First-principles data

## MnHfAs2O8 (I-4m2), neutral As vacancy (site 1 of 2), 36-atom cell
HSE results
remark: not the ground state
computed maximum bandgap in the neighbourhood of the Fermi energy: 1.431 eV
computed energy separation between the highest filled and lowest empty states: 0.000 eV
total spin magnetic moment of the cell: 10 Bohr magnetons
largest single-site spin moment (m_max): 4.021 Bohr magnetons